compound; symmetry; system; theory; remark; result; experiment
HfSn3Se8; I-42m; +1.5% biaxial strain in the (001) plane, other dimensions held; PBEsol; -; "mean distance to the nearest neighbour 2.667 Å; shortest distance from Se to its first shell of neighbours 2.620 Å; longest distance from Se to its first shell of neighbours 3.140 Å"; -
ordered W0.125Mo0.875N; P-6m2; under uniaxial strain of -1% in the [1-100] direction; MACE-MPA-0 (machine-learned potential); -; volume 9.9 Å³ per atom; -
1T-hafnium disulphide; P-3m1; biaxial ε∥ = +0.8%, (0001) plane; PW91; -; theoretical band gap 0.87 eV; unstrained HfS2 (P-3m1): band gap = 1.96 eV (indirect)
wurtzite gallium(III) phosphide; P63mc; -; r2SCAN; doubtful: it includes the strain energy of another functional's geometry; formation energy -0.50 eV per atom; GaP (zincblende, F-43m): formation enthalpy = -100.4 kJ/mol, or -0.5203 eV/atom (298.15 K)
monoclinic AlGaO3; -; under uniaxial strain of +0.8% in the [100] direction; PBEsol; -; "longest distance from O to its first shell of neighbours 2.064 Å; mean transverse strain -0.230 %"; -
tungsten diselenide; -; 2D slab, using the PtSe2 cell parameters; PBEsol; -; "mean distance to the nearest neighbour 2.595 Å; height between the outermost atoms 2.945 Å; mean distance from the W site to its 6 nearest neighbours 2.595 Å"; -
GaNPSb; Pm; under uniaxial strain of +1.5% in the [001] direction; PBE+D3(BJ); -; density of states within about 0.2 eV of the Fermi level 0.108 states/eV per atom; -
MgNiO8Sc4; F-43m; -; PBEsol; doubtful; net magnetic moment 0.14 μB per atom; -
Mg3Mn4O7; Immm; (100) biaxial strain, ε∥ = -3.6%, ε⊥ = 0; revTPSS; -; net magnetic moment 1.34 μB per atom; -
Sr2OTe; R-3m; -; r2SCAN; -; hole mass (harmonic mean over directions) 0.432 m_e; -
HfWTi2O8; Pmmm; +2.4% biaxial strain in the (001) plane; PET-OMat-S (machine-learned potential); -; volume 12.1 Å³ per atom; -
AuCuSn2; Pnnm; under uniaxial strain of -1% in the [001] direction; CHGNet 0.3.0 (machine-learned potential); -; volume 21.6 Å³ per atom; -